DFT results

PET-OMat-S (machine-learned potential) gives FeRhF6 [R-3] a shear modulus (Hill average) of 34.13 GPa, a Young's modulus (Hill average) of 77.28 GPa, an elastic constant C11 of 71.37 GPa, an elastic constant C12 of -8.79 GPa, an elastic constant C13 of 32.23 GPa and an elastic constant C33 of 94.72 GPa.
PET-OMAD-S+D3(BJ) (machine-learned potential) predicts that BeCd2HgSe4 [Pmm2] has a shear modulus (Hill average) of 18.02 GPa, a Young's modulus (Hill average) of 49.05 GPa, a Poisson's ratio (Hill average) of 0.361, a longitudinal speed of sound in a polycrystal of 3.581 km/s, a transverse speed of sound in a polycrystal of 1.670 km/s and an elastic Debye temperature of 193.8 K.
PET-OMat-S (machine-learned potential) predicts that Hg6S2Se3Te [P3m1] has a shear modulus (Hill average) of 14.25 GPa, a Young's modulus (Hill average) of 38.29 GPa, an elastic constant C11 of 59.78 GPa, an elastic constant C12 of 32.75 GPa, an elastic constant C13 of 27.58 GPa and an elastic constant C33 of 71.75 GPa.
PET-OMat-S (machine-learned potential) gives Sc4HfZrN4 [C2/m] a shear modulus (Hill average) of 92.82 GPa, a Young's modulus (Hill average) of 229.6 GPa, a highest zone-centre vibration of the computed cell of 507.9 cm⁻¹, an energy of mixing from Sc2ZrN2 and Sc2HfN2 in the Immm structure of 0.533 meV/atom, a Poisson's ratio (Hill average) of 0.237 and a longitudinal speed of sound in a polycrystal of 6.750 km/s.
PET-OMAD-S+D3(BJ) (machine-learned potential) predicts that TlMgAlI2Br4 [C2] has a shear modulus (Hill average) of 7.63 GPa, a Young's modulus (Hill average) of 20.62 GPa, a Poisson's ratio (Hill average) of 0.350, a longitudinal speed of sound in a polycrystal of 2.595 km/s, a transverse speed of sound in a polycrystal of 1.245 km/s and an elastic Debye temperature of 132.6 K.
PBEsol predicts that CuGaSTe [I212121] has a shear modulus (Hill average) of 29.45 GPa, a Young's modulus (Hill average) of 77.19 GPa, a Poisson's ratio (Hill average) of 0.311, a longitudinal speed of sound in a polycrystal of 4.435 km/s and a transverse speed of sound in a polycrystal of 2.324 km/s.
MACE-MPA-0 (machine-learned potential) predicts that CaLaSe2 [P4/mmm] has a shear modulus (Hill average) of 33.98 GPa, a Young's modulus (Hill average) of 84.62 GPa, an elastic constant C11 of 98.52 GPa, an elastic constant C12 of 52.73 GPa, an elastic constant C13 of 17.35 GPa and an elastic constant C33 of 126.5 GPa.
r2SCAN gives Ag5ScF8 [C2/m] a shear modulus (Hill average) of 6.93 GPa, a Young's modulus (Hill average) of 19.82 GPa, a Poisson's ratio (Hill average) of 0.430, a longitudinal speed of sound in a polycrystal of 3.160 km/s and a transverse speed of sound in a polycrystal of 1.108 km/s.
PET-MAD-S 1.6 (machine-learned potential) predicts that Ru2Ge [Immm] has a shear modulus (Hill average) of 77.21 GPa, a Young's modulus (Hill average) of 207.8 GPa, a highest zone-centre vibration of the computed cell of 285.3 cm⁻¹, a Poisson's ratio (Hill average) of 0.346, a longitudinal speed of sound in a polycrystal of 5.556 km/s and a transverse speed of sound in a polycrystal of 2.696 km/s.
MACE-MPA-0 (machine-learned potential) gives ScIrSn [F-43m] a shear modulus (Hill average) of 28.76 GPa, a Young's modulus (Hill average) of 78.50 GPa, an elastic constant C11 of 129.8 GPa, an elastic constant C12 of 80.36 GPa, an elastic constant C44 of 31.81 GPa and a Poisson's ratio (Hill average) of 0.365.
SevenNet-l3i5 (machine-learned potential) gives In2GaAl2As5 [I-4m2] a shear modulus (Hill average) of 27.32 GPa, a Young's modulus (Hill average) of 70.68 GPa, an elastic constant C11 of 97.89 GPa, an elastic constant C12 of 30.52 GPa, an elastic constant C13 of 43.54 GPa and an elastic constant C33 of 82.47 GPa.
PET-OMAD-S (machine-learned potential) predicts that CaAgI5Br [P1] has a shear modulus (Hill average) of 5.82 GPa, a Young's modulus (Hill average) of 15.48 GPa, a Poisson's ratio (Hill average) of 0.331, a longitudinal speed of sound in a polycrystal of 2.171 km/s, a transverse speed of sound in a polycrystal of 1.090 km/s and an elastic Debye temperature of 109.7 K.
MACE-MPA-0 (machine-learned potential) gives Tl2PBi [I-42d] a shear modulus (Hill average) of 8.03 GPa, a Young's modulus (Hill average) of 22.39 GPa, an elastic constant C11 of 45.96 GPa, an elastic constant C12 of 32.47 GPa, an elastic constant C13 of 30.38 GPa and an elastic constant C33 of 40.25 GPa.
PBEsol predicts that TlInPbBr2I2 [Cm] has a shear modulus (Hill average) of 6.39 GPa, a Young's modulus (Hill average) of 17.01 GPa, a highest zone-centre vibration of the computed cell of 117.0 cm⁻¹, an energy of mixing from In2PbBr2I2 and Tl2PbBr2I2 in the C2/m structure of 0.137 meV/atom, a Poisson's ratio (Hill average) of 0.332 and a longitudinal speed of sound in a polycrystal of 2.051 km/s.
PET-OMAD-S (machine-learned potential) gives ZnBAlS4 [I-4] a shear modulus (Hill average) of 31.16 GPa, a Young's modulus (Hill average) of 80.37 GPa, an elastic constant C11 of 94.50 GPa, an elastic constant C12 of 34.69 GPa, an elastic constant C13 of 57.42 GPa and an elastic constant C33 of 89.02 GPa.
PET-MAD-S 1.6 (machine-learned potential) gives TaPt2 [I4/mmm] a shear modulus (Hill average) of 55.81 GPa, a Young's modulus (Hill average) of 154.8 GPa, an elastic constant C11 of 261.5 GPa, an elastic constant C12 of 251.1 GPa, an elastic constant C13 of 157.2 GPa and an elastic constant C33 of 399.9 GPa.
PET-OMAD-S (machine-learned potential) predicts that Na2PH [I4mm] has a shear modulus (Hill average) of 12.27 GPa, a Young's modulus (Hill average) of 31.23 GPa, an elastic constant C11 of 49.75 GPa, an elastic constant C12 of 9.89 GPa, an elastic constant C13 of 10.48 GPa and an elastic constant C33 of 44.83 GPa.
PBEsol predicts that Al3In3SbAs5 [Cm] has a shear modulus (Hill average) of 27.91 GPa, a Young's modulus (Hill average) of 71.58 GPa, a highest zone-centre vibration of the computed cell of 356.3 cm⁻¹, an energy of mixing from In6SbAs5 and Al6SbAs5 in the Cm structure of -2.760 meV/atom, a Poisson's ratio (Hill average) of 0.282 and a Vickers hardness (empirical estimate) of 4.214 GPa.
PET-MAD-S 1.6 (machine-learned potential) predicts that LiZrIrSi [F-43m] has a shear modulus (Hill average) of 62.98 GPa, a Young's modulus (Hill average) of 165.6 GPa, an elastic constant C11 of 204.8 GPa, an elastic constant C12 of 121.6 GPa, an elastic constant C44 of 83.18 GPa and a Poisson's ratio (Hill average) of 0.315.
SevenNet-0 (machine-learned potential) predicts that In2Al3As3P2 [Imm2] has a shear modulus (Hill average) of 28.37 GPa, a Young's modulus (Hill average) of 74.27 GPa, a Poisson's ratio (Hill average) of 0.309, a Vickers hardness (empirical estimate) of 4.284 GPa, a longitudinal speed of sound in a polycrystal of 5.030 km/s and a transverse speed of sound in a polycrystal of 2.644 km/s.
PBEsol gives Au2InGaTe4 [I-42m] a shear modulus (Hill average) of 16.27 GPa, a Young's modulus (Hill average) of 44.20 GPa, an elastic constant C11 of 65.52 GPa, an elastic constant C12 of 45.27 GPa, an elastic constant C13 of 45.98 GPa and an elastic constant C33 of 64.17 GPa.
PET-MAD-S 1.6+D3(BJ) (machine-learned potential) predicts that Sn2PbSiO8 [Cmmm] has a shear modulus (Hill average) of 100.8 GPa, a Young's modulus (Hill average) of 260.3 GPa, a Poisson's ratio (Hill average) of 0.291, a longitudinal speed of sound in a polycrystal of 6.812 km/s, a transverse speed of sound in a polycrystal of 3.696 km/s and an elastic Debye temperature of 547.6 K.
MACE-MPA-0+D3(BJ) (machine-learned potential) gives Hf2N2Te [Immm] a shear modulus (Hill average) of 43.54 GPa, a Young's modulus (Hill average) of 116.3 GPa, a Poisson's ratio (Hill average) of 0.336, a longitudinal speed of sound in a polycrystal of 4.359 km/s, a transverse speed of sound in a polycrystal of 2.166 km/s and an elastic Debye temperature of 274.4 K.
r2SCAN gives CdHgIn2F10 [P-1] a shear modulus (Hill average) of 13.59 GPa, a Young's modulus (Hill average) of 33.68 GPa, a Poisson's ratio (Hill average) of 0.239, a longitudinal speed of sound in a polycrystal of 2.659 km/s and a transverse speed of sound in a polycrystal of 1.557 km/s.
PET-OMat-S (machine-learned potential) gives PtAl4Si [P4/mmm] a shear modulus (Hill average) of 37.50 GPa, a Young's modulus (Hill average) of 98.96 GPa, an elastic constant C11 of 151.8 GPa, an elastic constant C12 of 65.74 GPa, an elastic constant C13 of 69.61 GPa and an elastic constant C33 of 115.2 GPa.
PET-OMat-S (machine-learned potential) predicts that Hf2SnGeO8 [Cmm2] has a shear modulus (Hill average) of 97.38 GPa, a Young's modulus (Hill average) of 250.8 GPa, a Poisson's ratio (Hill average) of 0.288, a longitudinal speed of sound in a polycrystal of 6.454 km/s, a transverse speed of sound in a polycrystal of 3.524 km/s and an elastic Debye temperature of 512.0 K.
SevenNet-l3i5 (machine-learned potential) predicts that K6B2SbAsP2 [P1] has a shear modulus (Hill average) of 5.22 GPa, a Young's modulus (Hill average) of 13.89 GPa, a highest zone-centre vibration of the computed cell of 988.3 cm⁻¹, an energy of mixing from K6B2AsP3 and K6B2Sb3As in the P1 structure of -7.336 meV/atom, a Poisson's ratio (Hill average) of 0.330 and a longitudinal speed of sound in a polycrystal of 3.063 km/s.
PET-MAD-S 1.6 (machine-learned potential) gives SrNa2SiS3Se [Cm] a shear modulus (Hill average) of 19.71 GPa, a Young's modulus (Hill average) of 48.20 GPa, a Poisson's ratio (Hill average) of 0.223, a longitudinal speed of sound in a polycrystal of 4.263 km/s, a transverse speed of sound in a polycrystal of 2.546 km/s and an elastic Debye temperature of 295.0 K.
PET-OMat-S (machine-learned potential) predicts that Cd2SnSiP4 [I-4] has a shear modulus (Hill average) of 32.86 GPa, a Young's modulus (Hill average) of 83.97 GPa, an elastic constant C11 of 93.60 GPa, an elastic constant C12 of 45.62 GPa, an elastic constant C13 of 50.06 GPa and an elastic constant C33 of 87.75 GPa.
PET-OMat-S (machine-learned potential) predicts that Bi2OSe2 [Cmc21] has a shear modulus (Hill average) of 23.24 GPa, a Young's modulus (Hill average) of 56.39 GPa, a Poisson's ratio (Hill average) of 0.213, a longitudinal speed of sound in a polycrystal of 2.879 km/s, a transverse speed of sound in a polycrystal of 1.738 km/s and an elastic Debye temperature of 194.2 K.
PET-MAD-S 1.6 (machine-learned potential) predicts that RbTlI2 [R3m] has a shear modulus (Hill average) of 5.08 GPa, a Young's modulus (Hill average) of 13.36 GPa, an elastic constant C11 of 15.62 GPa, an elastic constant C12 of 8.95 GPa, an elastic constant C13 of 10.05 GPa and an elastic constant C33 of 21.49 GPa.
PET-OMAD-S (machine-learned potential) predicts that SbInSe2 [R-3m] has a shear modulus (Hill average) of 18.21 GPa, a Young's modulus (Hill average) of 48.52 GPa, an elastic constant C11 of 70.92 GPa, an elastic constant C12 of 30.33 GPa, an elastic constant C13 of 42.56 GPa and an elastic constant C33 of 62.08 GPa.